Simulation summary

When CH2C(C)CH2* + O* -> CH2C(C)CH* + OH* on Ru (10-15) is calculated with RPBE//rev-vdW-DF2 (remark: not checked against measurements), the reaction energy E_rxn, non-interacting separate adsorbates is 0.95 eV.
We ran RPBE//r2SCAN+rVV10 on the etch step *WF3 + *F → WF4(g) (the W is an adatom, and takes F from the terrace) on F-covered W(110) (8.0 F atoms per nm² on the terrace) (A = 1.13 nm² per surface cell) (remark: not checked against measurements) and found that its ΔE_rxn (to adsorbed products) is 0.11 eV.
We ran r2SCAN+rVV10//rev-vdW-DF2 on the reaction Ti(cyclo[CCHCHCHCH])* → Ti* + cyclo[CCHCHCHCH]* on Si-terminated TiSi(210) (axes b < c < a) (remark: this method puts whole depositions too far uphill) and found that its reaction energy E_rxn, non-interacting separate adsorbates is 1.23 eV.
When CHCCH* → CHC* + CH* over the Si-terminated (011) facet of PtSi (b < a < c) is calculated with RPBE//rev-vdW-DF2 (remark: not checked against measurements; the surface itself rearranges), the reaction energy E_rxn, non-interacting separate adsorbates is 1.64 eV.
We ran RPBE//r2SCAN+rVV10 on the reaction MoCp2H2 → MoH2(C5H5)* + C5H5* (MoCp2H2 = bis(cyclopentadienyl)dihydridomolybdenum) on clean platinum (111) surface (slab cell with a surface area of 1.07 nm²) (remark: not checked against measurements; its electronic state is in doubt; the path was followed in a higher electronic state) and found that its reaction energy with the products still adsorbed, referenced to the separated reactants is -0.80 eV.
We ran rev-vdW-DF2 on SiCl2CH3(ads) → SiClCH3(ads) + Cl(ads) on Si-terminated IrSi(011) (axes b < a < c) (remark: not checked against measurements) and found that its reaction energy E_rxn, non-interacting separate adsorbates is -0.57 eV.
We ran optB88-vdW//rev-vdW-DF2 on decomposition of adsorbed Al(CH3)2F to adsorbed Al(CH3)F and adsorbed CH3 on the Mo(111) surface (remark: this method puts whole depositions too far uphill) and found that its reaction energy E_rxn, non-interacting separate adsorbates is 0.15 eV.
We ran optB88-vdW//rev-vdW-DF2 on H loss from cyclic CH(SiH3)CHCHCHCH* to cyclic CH(SiH2)CHCHCHCH* and adsorbed H on Si-terminated Mo3Si(110) (remark: not checked against measurements) and found that its reaction energy E_rxn, non-interacting separate adsorbates is 0.18 eV.